DFT results

Crystal, System, Method, Remark, ¹¹⁵In nuclear quadrupole coupling constant (C_Q) [MHz]
low-density a-InGaZnO4 (ρ = 5.24 g/cm³), "In atom (bonded to 4 O; to 5 O without the defect; 2.50 Å from the defect) at an O vacancy (charge 0; the missing O was bonded to 2 In and 1 Zn; nearest metals In at 1.8 Å, Zn at 2.1 Å, In at 2.5 Å, Ga at 3.1 Å and Ga at 3.6 Å)", LAK on r2SCAN geometries, "such values missed their lab check, which had only other elements; a learned potential made the glass", -266